Simulation summary

| Crystal | Case | Functional | Remark | Result |
|---|---|---|---|---|
| pyridine adsorbed on bare α-quartz SiO2(0001), closed by siloxane bridges | adsorbed as the whole molecule, 0.70 per square nanometre | RPA@PBEsol//r²SCAN+rVV10 | not checked against measurements | adsorption energy, negative when adsorption is favourable -0.28 eV |
| MoF4 adsorbed on O-precovered Mo(110) with 8.0 O atoms per nm² | surface cell area 1.12 nm² | rev-vdW-DF2 | this method missed its lab check on clean surfaces; the layer rearranges into a higher form than its reference, and a lower one may exist | surface binding energy of the adsorbate, E_b (negative if bound) -3.25 eV; change in adsorbate binding energy from the clean surface (positive = weakened, negative = strengthened) 1.08 eV |